Computed values

Within RPBE//rev-vdW-DF2, Ru(CH3C(CH2)CHC(CH2)CH2)* → Ru* + CH3C(CH2)CHC(CH2)CH2* on Ru(10-15) (remark: an earlier saddle may be higher; no saddle, and the path may rise further) is found to have a barrier along the proposed path, relative to the adsorbed reactant of 0.72 eV.